monoclinic zirconium dioxide, (Nb(Zr) + Y(Zr)) complex, charge +1, spin 1/2, about C1 symmetry, nucleus: Zr with 7 O at 2.07 to 2.19 Å, 2.19 Å from the atom with the most spin by DD-PBE0 on HSE06 geometries → quadrupole coupling eQVzz/h of ⁹¹Zr -26.1 MHz, net spin on the atom (in its Voronoi cell) -0.014 electrons